First-principles data

the reaction Me-amd* + O* → CH3NC(CH3)NCH2* + OH* on Ru(10-15), Me-amd: N,N'-dimethylacetamidinate | harmonic transition-state theory on RPBE//rev-vdW-DF2 | log10(k_f/s⁻¹) at 200 °C, per site at unit coverages -6.9 | log10(k_f/s⁻¹) at 300 °C, per site at unit coverages -3.6 | log10(k_f/s⁻¹) at 400 °C, per site at unit coverages -1.2 | common logarithm of the rate constant of the back reaction in s⁻¹ per site, at 300 °C and unit coverages -1.9
gas-phase oxidative addition Rh(MeCp) + NH3 → RhH(MeCp)(NH2) | transition-state theory with Eckart tunneling on r2SCAN-D4//ωB97X-D3(BJ) (remark: the same calculation in ωB97M-V missed its lab check on rates; needs a change of spin, so may be far slower; may be far slower at low pressure) | log10 of the triplet-channel high-pressure limiting rate coefficient in cm³ molecule⁻¹ s⁻¹ at 100 °C -9.4 | log10 of the triplet-channel high-pressure limiting rate coefficient in cm³ molecule⁻¹ s⁻¹ at 200 °C -9.9 | log10 of the triplet-channel high-pressure limiting rate coefficient in cm³ molecule⁻¹ s⁻¹ at 300 °C -10.4 | log10 of the triplet-channel high-pressure limiting rate coefficient in cm³ molecule⁻¹ s⁻¹ at 400 °C -10.7
free pair of neutral sodium and vanadium atoms, lowest-energy electronic solution found, vs. two non-interacting atoms | scalar-relativistic LDA (remark: not checked against measurements) | interaction energy at a separation of 0.45 Å 759.1 eV | interaction energy at a separation of 0.5 Å 548.0 eV | interaction energy at a separation of 0.6 Å 305.9 eV | interaction energy at a separation of 0.7 Å 186.9 eV | interaction energy at a separation of 0.8 Å 122.9 eV | interaction energy at a separation of 0.9 Å 83.23 eV
(100)-oriented orthorhombic Hf0.5Zr0.5O2 on amorphous SiO2, O atom (bonded to 2 Zr at 2.02 to 2.11 Å and 1 Hf at 2.13 Å; 3.2 Å from the defect's centre; 1.9 Å into the orthorhombic Hf0.5Zr0.5O2 from the interface) at an O vacancy (charge -2; 0.3 Å into the orthorhombic Hf0.5Zr0.5O2 from the interface) in a stack | PBEsol ΔSCF on HSE06 geometries (remark: atoms' shifts narrowly missed their lab check; one small model of the interface; the alloy is an ordered stand-in) | core-level O 1s binding-energy shift (relative to the mean line inside the orthorhombic Hf0.5Zr0.5O2 without the defect) -0.51 eV | initial-state part of the O 1s shift (relative to the mean line inside the orthorhombic Hf0.5Zr0.5O2 without the defect) -0.42 eV | final-state relaxation contribution to the O 1s binding energy shift relative to the average for atoms inside pristine orthorhombic Hf0.5Zr0.5O2 -0.09 eV
amorphous In-Ga-Zn oxide (In:Ga:Zn = 1:1:4), O atom (of those within 4 Å) whose 1s level changes most at an O vacancy (charge +2) | r2SCAN with half a core hole (remark: such values missed their lab check; a learned potential made the glass; some sites include a lasting rearrangement of the glass) | O K-edge XANES onset energy shift with respect to the same atom in the defect-free host, 16-site average -0.24 eV | O K-edge XANES onset shift vs. the same atom without the defect (min of 16 sites) -1.13 eV | shift in the O K-edge onset energy relative to the same atom in the defect-free structure, highest value among 16 sites 0.51 eV | 1σ dispersion of the change in onset position of the oxygen K absorption edge over 16 sites 0.47 eV | shift of the onset of the O K-edge absorption (relative to the same atom without the defect, mean over the 4 sites where it's bonded to 1 In, 1 Ga and 1 Zn) -0.42 eV | shift of the onset of the O K-edge absorption (relative to the same atom without the defect, mean over the 3 sites where it's bonded to 4 Zn) -0.11 eV
clean Mo(110), etch step CH3F(g) → CH3 (on 3 Mo) + F (on 3 Mo) (CH3F breaking its C-F bond), simulation cell with a 1.12 nm² cross-section parallel to the surface | rev-vdW-DF2//r2SCAN+rVV10 (remark: not checked against measurements) | energy change from the separated reactants to the product -2.57 eV
amorphous SiO2 film surface with an areal OH density of 4.1/nm², MoO2Cl2 adsorbed on a full inhibitor layer of 2,2,6,6-tetramethyl-3,5-heptanedione (enol) (bound by Hthd + OH* → C11H19O2* + H2O; 1.4 per nm²), less one molecule per cell,, cell footprint 1.45 nm² | transition-state theory on HSE06-D3(BJ)//r2SCAN+rVV10 (remark: not checked against measurements; one patch of a glass that a learned potential made; the slab has a lower form; with estimated vibrations) | Arrhenius parameter E_a of molecular desorption at 400 °C 1.00 eV | 250 °C rate constant for desorption as the intact molecule, as log10(k/s⁻¹) 8.2 | 400 °C rate constant for desorption as the intact molecule, as log10(k/s⁻¹) 10.4 | 550 °C rate constant for desorption as the intact molecule, as log10(k/s⁻¹) 11.8
gas-phase reaction Si(iPr)(NMe2)3 → SiH(NMe2)3 + propene | ωB97M-V//PBE0-D3(BJ) (remark: not checked against measurements) | ΔH‡ (298 K), one step 356.7 kJ/mol | one-step activation free energy at 298 K and 1 bar 360 kJ/mol | one-step activation free energy at 500 K and 1 bar 362 kJ/mol | one-step activation free energy at 700 K and 1 bar 365 kJ/mol
amorphous HfO2 film surface with an areal OH density of 6.7/nm², reaction O-[C6H11]* + Hf(NMe2)4 → O-Hf(NMe2)3* + [C6H11]NMe2 (Hf(NMe2)4 = tetrakis(dimethylamido)hafnium) at a full inhibitor layer of 3-hexyne (bound by hexyne + H* → C6H11*; 2.5 per nm²), cell footprint 1.19 nm² | r2SCAN+rVV10 (remark: not checked against measurements; one patch of a glass that a learned potential made; the separated products may be too high) | energy of the separated products relative to the separated reactants -0.49 eV
non-crystalline InGaZnO4, O atom (of a hydroxyl; neighbours Zn at 1.99 Å (which has 5 O), Ga at 2.01 Å (5 O), Zn at 2.25 Å (4 O); H at 0.989 Å; 0.99 Å from the defect) at interstitial H (charge +1; as a hydroxyl; nearest metals Ga at 2.5 Å, Zn at 2.5 Å, Zn at 2.7 Å, Ga at 2.7 Å and Ga at 2.8 Å), broadened by 1 eV, energy scale aligned to the experimental peak of ZnO | r2SCAN with a full core hole (remark: not checked against measurements; a learned potential made the glass; includes a lasting rearrangement of the glass) | X-ray absorption cross-section σ at O K-edge peak 1 of 2 0.90 Mb | O K-edge XANES peak height (absolute cross section, 2nd of 2 peaks) 1.42 Mb
clean Co(0001), full inhibitor layer of butylphosphonic acid (bound by BuPO3H2 → PC4H10O3* + ½ H2), lateral cell area 1.47 nm², 5.4 molecules per square nanometre | r2SCAN+rVV10 (remark: this method missed its lab check on layers' densities and losses) | average reaction energy per molecule -2.03 eV | reaction energy of putting back the most weakly held molecule -1.69 eV
bare Si(100) slab with p(2×2) dimer buckling, S atom (bonded to H and C, and to Si of the surface) of intact adsorbed BuSH, adsorption density 0.85 nm⁻² | r2SCAN on r2SCAN+rVV10 geometries | ground-state QTAIM charge of S -0.18 e | final-state partial charge on S from Bader analysis, including the charge of the core hole -0.21 e | Bader electron gain ΔN of the adsorbate in response to core ionization (overestimates the transferred charge) 0.41
thermal ALD, film: WSi2, starting surface: tetragonal WSi2(112), Si-terminated, pulse sequence: WOCl4, SiH4, H2, doses: 10 Pa for 2 s then 100 Pa for 10 s then 100 Pa for 10 s, with 5 s purges | a mean-field microkinetic model on RPBE//rev-vdW-DF2 (worse than guessing on published processes) (remark: this model missed its lab check; some by-products' volatility is assumed; saturation is unsure, as dense layers rebuild the surface; no growth of WSi2, with solid SiO2 favoured; that may be false, as this functional puts deposition too far uphill) | net areal density of Si atoms added per cycle at 100 °C 0.00 atoms/nm² | net areal density of W atoms added per cycle at 100 °C 0.00 atoms/nm² | net areal density of Si atoms added per cycle at 200 °C 0.00 atoms/nm² | net areal density of W atoms added per cycle at 200 °C 0.00 atoms/nm²
TaN (space group P-6m2), WC-type, [2-1-10] tension under a constant hydrostatic pressure of 4 GPa, other stress components relaxed, stress and strain relative to the hydrostatic state | DFT-r2SCAN | lateral strain in the [0001] direction at 15% elongation -1.6 % | lateral strain in the [0001] direction at 17.5% elongation -1.8 % | lateral strain in the [0001] direction at 20% elongation -2.1 % | lateral strain in the [0001] direction at 22.5% elongation -2.3 % | lateral strain in the [0001] direction at 25% elongation -2.6 % | lateral strain in the [0001] direction at 27.5% elongation -3.0 %
the reaction Ir(C2H4)2(acac)(g) + 3/2 N2H4(g) → Ir(s) + 2 C2H4(g) + 3 HCN(g) + 2 CO(g) + 5 H2(g), acac: acetylacetonate | RPBE//rev-vdW-DF2 (remark: this method missed its lab check, putting depositions too far uphill) | reaction energy (electronic) 5.20 eV | reaction free energy at 200 °C with each gas at 1 bar -2.84 eV | reaction free energy at 300 °C with each gas at 1 bar -4.20 eV | reaction free energy at 400 °C with each gas at 1 bar -5.56 eV
gas-phase dissociation SnMeEt → SnMe + C2H5 | CCSD(T)//ωB97X-D3(BJ) (remark: not checked against measurements) | bond cleavage energy at 0 K 2.20 eV